compound; space group; system; theory; remark; electron effective mass m* [mₑ]
orthorhombic TaCuS3; Pnma; -2.25% [001] uniaxial strain, lateral dimensions fixed; DFT (PBEsol); -; 0.80
rhombohedral ZnMgSiGeO6; R3; (0001) biaxial strain, ε = +1.5%; DFT (PBEsol); -; 0.30
monoclinic LiCsH4SO5; Cm; (001) biaxial strain, ε = +1.5%; r2SCAN+rVV10; -; 1.05
monoclinic Ag2SiTe3; Cc; -; DFT (PBEsol); doubtful: the gap is so narrow that the bands may be inverted; 0.05
tetragonal CdCs3Cl5; I4/mcm; at the lattice parameters of Cs3ZnCl5; DFT (PBEsol); -; 0.50
rhombohedral SnBi2SrO6; R32; -; DFT (PBE); -; 0.63
orthorhombic Cr2MgO4; Cmc2_1; +1% strain applied along the [001] axis; DFT (PBE); -; 2.03
orthorhombic Al4GaInAs6; C222; (001) biaxial strain, ε = +2.4%; r2SCAN meta-GGA; -; 0.10
tetragonal Sn3HfO8; I-42m; pressurized to 7.5 GPa; r2SCAN+rVV10; -; 0.26
tetragonal AlGa4SbAs4; I-4m2; -; PBE+D3(BJ); -; 0.03
tetragonal TiHfPb2O6; P4mm; -; WC; doubtful; 0.96
orthorhombic GeSi2O6; C222; (001) biaxial strain, ε = +1.5%; DFT (PBE); -; 0.54
cubic MnTiBa2O6; Fm-3m; -; DFT (PBE); "not the ground state; doubtful"; 0.57
tetragonal LuLi2Cl5; I4/m; -0.75% strain applied along the [110] axis; WC; doubtful; 1.12
tetragonal Zn7S5Se2; I-4m2; +1.12% shear deformation between [001] and [100]; PBEsol+D3; -; 0.15
rhombohedral Ga2Cs2SO3; R-3m; -; PW91; -; 0.22